| Formula | Symmetry | System | Theory | Remark | Result |
|---|---|---|---|---|---|
| a-WO3 with 4.1 OH/nm² (W native oxide model) | - | reaction O-H* + HfCl4 → O-HfCl3* + HCl at a full inhibitor layer of (dimethylamino)trimethylsilane (bound by SiMe3(NMe2) + H* → SiC3H9* + C2H7N; 2.7 per nm²), less one molecule per cell,, 1.46 nm² surface unit cell, gas-phase pressure of 10 Pa | transition-state theory on r²SCAN+rVV10 | not checked against measurements; from a constrained structure, not a true saddle; one patch of a glass that a learned potential made; with estimated vibrations | log10 of the site-normalised net rate (s⁻¹) at 150 °C, parallel reactions not considered -7.2; log10 of the site-normalised net rate (s⁻¹) at 250 °C, parallel reactions not considered -5.9; log10 of the site-normalised net rate (s⁻¹) at 350 °C, parallel reactions not considered -5.1 |
| gas-phase reaction e + WCl5(C2H4) → WCl4(C2H4) + Cl⁺ + 2e | - | - | PBE0-D3(BJ)//ωB97X-D3(BJ) | not checked against measurements; a ground state's spin is unsure | thermochemical onset at 0 K 15.46 eV |
| diamond cubic Si | Fd-3m | B on Si's site next to interstitial Mn, charge 0, spin 2, about Cs symmetry, nucleus: Si with 4 Si at 2.35 to 2.47 Å and 1 Mn at 2.41 Å, 2.41 Å from the atom with the most spin | PBEsol on HSE06 geometries | - | Voronoi spin population of the atom 0.100 electrons |
| OH-terminated 4H-SiC(0001) (one OH per surface Si atom) | - | O atom (bonded to C and Hf; accepting an H bond from O; one of 4 alike) of intact adsorbed Hf(OMe)4, adsorbate coverage of 1.02 per nm² | PBEsol ΔSCF on r²SCAN+rVV10 geometries | not checked against measurements; an idealized termination | O 1s BE shift (ref. O bound to C and Hf in Hf(OMe)4 vapor) -1.26 eV |